Task: estimate the HSE06 hybrid DFT result for neutral Al_Si in RuRhAlSi (No. 216) (32-atom host supercell).
Answer: density of states within about 0.4 eV of the Fermi level 0.163 states/eV per atom

Task: estimate the mBEEF result for Re_Mo in β-MoB2 (No. 166) (1 out of 8).
Answer: density of states within about 0.4 eV of the Fermi level 0.263 states/eV per atom

Task: estimate the DFT-LDA result for Sn_V (site 6 of 6) in MgV2O4 (No. 156) (1 out of 12).
Answer: density of states within about 0.4 eV of the Fermi level 0.655 states/eV per atom, spin polarisation near the Fermi level 47.42 %, net spin moment of the cell 16.71 μB and largest spin moment on one atom 1.295 μB

Q: What does HISS give for neutral Ge_Mg in MgRuCoGe (No. 216) (32-atom host supercell)?
A: The density of states within about 0.4 eV of the Fermi level is 0.191 states/eV per atom.